First-principles data

KNaCuF6 in P312 by hybrid DFT (HSE06) → computed bandgap energy 2.06 eV
Pd4Ag3Sb in I4/mmm by hybrid DFT (HSE06) → computed bandgap energy 0.00 eV